First-principles data

Within HSE06+D3, CTe₂ (No. 60) (remark: doubtful) is found to have an electron band mass of 0.74 m₀.
Within hybrid DFT (HSE06), PbMg2S3 (P3m1) is found to have a calculated band-gap energy of 2.18 eV.
Li₂BaAsP (No. 107) was studied in DFT (r2SCAN), where its calculated minimum direct band gap equals 0.761 eV.
Within PET-OMat-S (machine-learned potential), Ni₉ZnGa₂ (No. 123) is found to have a lowest zone-center optical phonon frequency (negative if imaginary) of 98.16 cm^-1.
Within DFT (LDA), Hf₂TaTe₆ (No. 12) is found to have a density of states N(E) averaged over approximately E_F ± 0.2 eV of 0.460 states/eV per atom.
NbCr₆Ge₆ (No. 191) was studied in DFT (PBEsol), where its ΔE_f equals -0.15 eV per atom.
CdScSbS (No. 160) (using the CdInSbS cell parameters) was studied in hybrid DFT (HSE06), where its calculated band-gap energy equals 1.07 eV.
Within r²SCAN+rVV10, HfNi₂Al₅ (No. 139) is found to have a density of states N(E) averaged over approximately E_F ± 0.2 eV of 0.287 states/eV per atom.
Within DFT (r2SCAN), LiZn₂ScO₄ (No. 39) is found to have an electron band mass of 0.48 m₀.
C5H5NS3 (P-1) was studied in rVV10, where its ΔE_f equals -0.02 eV per atom.
thortveitite-type Cr₂P₂O₇ was studied in DFT (r2SCAN), where its largest local spin magnetic moment μ_spin equals 3.740 μ_B.
Within DFT (LDA), Ru₉Pt (No. 187) is found to have a density of states N(E) averaged over approximately E_F ± 0.2 eV of 0.876 states/eV per atom.
Within HISS, Ti8NiHg3 (P4/mmm) (on the lattice of Ti8NiZn3) is found to have a calculated band-gap energy of 0.00 eV.
Mo₂ZnO₄ (No. 227) (uniaxially strained by +1.5% along [110], zero transverse strain) was studied in PET-MAD-S 1.6 (machine-learned potential), where its E_strain equals 1.904 meV/atom and its uniaxial stress (tension positive) equals 3.579 GPa.
Within SOGGA, Hg₂Zn₃Se₄Te (No. 160) (pressure: 6 GPa) is found to have a mean atomic volume of 23.6 Å^3/atom.
Ba₃ZnAs₂O (No. 123) (pressure: 0.5 GPa) was studied in GLLB-SC, where its harmonic average of the effective mass of holes over crystal directions equals 0.376 m₀.
Within DFT (PBEsol), IrCr2SbO8 (Cmmm) (+0.75% uniaxial strain along [001]) is found to have a density of states N(E) averaged over approximately E_F ± 0.4 eV of 0.272 states/eV per atom, a near-E_F spin polarization of 78.01 %, a largest local spin magnetic moment μ_spin of 2.317 μ_B, an E_strain of 0.624 meV/atom and a uniaxial stress (tension positive) of 2.815 GPa.
Within DFT (r2SCAN), NbPt (Pm-3m) is found to have a density of 14.14 g/cm³, an average nearest-neighbour interatomic distance of 2.800 angstrom, a unit cell dimension a of 3.234 angstrom and an average distance from the Nb site to its 8 nearest neighbors of 2.800 angstrom.
Within HSE06+D3, C₂H₈ClNOGe (No. 2) (pressure: 3 GPa) is found to have a calculated minimum direct band gap of 5.600 eV.
Within DFT (PBEsol), ZrB₂C (No. 166) (remark: without LO-TO splitting) is found to have a highest optical phonon frequency at Γ of 1392 cm^-1.
Within r²SCAN+SOC, MnPt₆In (No. 123) (strained +5.4% in shear between [110] and [001]) is found to have a magnetic moment per atom of 0.55 μB/atom.
Fe₃Si (No. 225) (uniaxially strained by +2.4% along [001], zero transverse strain) was studied in LDA (VWN), where its magnetic moment per atom equals 1.15 μB/atom. When unstrained Fe3Si (D0_3, Fm-3m) is measured, the saturation moment per atom is 1.15 μB (polycrystal, 300 K, MPMS magnetometry).
Within DFT (LDA), CuCoS₂ (No. 194) is found to have a mean atomic volume of 15.2 Å^3/atom.
Within hybrid DFT (HSE06), Y₂ScGaN₄ (No. 65) is found to have a mean atomic volume of 12.8 Å^3/atom.